orthorhombic Zn2Mg6Te7Se (Imm2), -1.5% (001) biaxial strain
functional: LDA
calculated smallest direct gap: 0.359 eV

α-cristobalite SiO2 (P4_12_12), +1.2% uniaxial strain parallel to [100]
functional: PBEsol
calculated band gap: 5.53 eV
measured: unstrained SiO2 (quartz, P3121): band gap 9.0 eV (approximate)

orthorhombic Ti2NbHfO8 (Cmm2)
functional: LDA
magnetic moment: 0.00 μB/atom

tetragonal Cr2VO6 (P-42_1m)
functional: PET-OMat-S (machine-learned potential)
remark: without LO-TO splitting
highest zone-center phonon: 765 cm-1

L11 PdPt, -1% (0001) biaxial strain
functional: PBE
density of states within about 0.2 eV of the Fermi level: 1.917 states/eV per atom
mean Fermi velocity: 3.341 10⁵ m/s
energy relative to the unstrained cell: 3.285 meV/atom
mean in-plane stress, positive in tension: -3.647 GPa

rhombohedral Nb2LiNaO6 (R3), -1.5% uniaxial strain parallel to [0001]
functional: SevenNet-0 (machine-learned potential)
energy relative to the unstrained cell: 1.232 meV/atom
uniaxial stress, positive in tension: -2.162 GPa

orthorhombic Hg3CdSTe3 (Pmm2), +2.25% uniaxial strain parallel to [100]
functional: PET-OMAD-S (machine-learned potential)
volume: 32.2 Å³/atom

B5P3N2 (R3m)
functional: PET-OMAD-S (machine-learned potential)
formation energy: -0.34 eV/atom